lead germanide PbGe$_{3}$ [P3m1, no. 156], lattice parameters set to SnGe$_{3}$ values by revPBE+D3(BJ) -> calculated band gap 0.00 eV
Li-Pt-In compound LiPtIn$_{2}$ [Fm$\bar{3}$m, no. 225] by DFT (PBE) -> calculated band gap 0.00 eV
lead indium niobium oxide Pb$_{2}$InNbO$_{6}$ [P4/mmm, no. 123] by DFT (PBE) -> calculated band gap 0.85 eV
BaLa$_{3}$As$_{3}$S [P$\bar{6}$m2, no. 187] by RPBE -> calculated band gap 0.86 eV
Ni$_{4}$TiGeO$_{8}$ [F$\bar{4}$3m, no. 216] by HSE03 -> calculated band gap 3.46 eV
MgScS2I [I-4m2] by PBE0 -> calculated band gap 3.84 eV
argutite (GeO$_{2}$) by PBE0 -> calculated band gap 4.33 eV [expt.: band gap = 4.68 eV (rutile)]
Na$_{4}$TiP$_{2}$O$_{9}$ [Cmme, no. 67], uniaxial [001] strain of -1% by DFT (PBE) -> calculated band gap 2.79 eV
lanthanum yttrium oxide LaYO$_{3}$ [P3m1, no. 156], P = 20 GPa by LDA (VWN) -> calculated band gap 3.95 eV
ordered Hf$_{0.5}$Zr$_{2.5}$Ti$_{2}$Si$_{3}$ [Amm2, no. 38], (001)-plane biaxial strain: +2% by DFT (PBE) -> calculated band gap 0.00 eV
ordered LiCd$_{0.5}$Zn$_{0.5}$F$_{3}$ [R3, no. 146], uniaxial [11$\bar{2}$0] strain of +2.4% by HSE06@PBE -> calculated band gap 6.25 eV
hafnium zirconium tantalum nitride HfZr$_{2}$TaN$_{4}$ [P4mm, no. 99] by BLYP -> calculated band gap 0.00 eV
NbPI [P$\bar{6}$m2, no. 187], P = 0.5 GPa by optB88-vdW -> calculated band gap 0.00 eV
Pb$_{2}$Cd$_{3}$S$_{4}$Se [Imm2, no. 44], (001)-plane biaxial strain: -0.75% by DFT (PBEsol) -> calculated band gap 0.89 eV
NaVOH$_{3}$ [P$\bar{1}$, no. 2], lattice parameters set to NaNbOH$_{3}$ values by DFT (PBE) -> calculated band gap 0.00 eV
ordered ZnSe$_{0.25}$Te$_{0.75}$ [P$\bar{4}$m2, no. 115] by DFT (PBEsol) -> calculated band gap 1.06 eV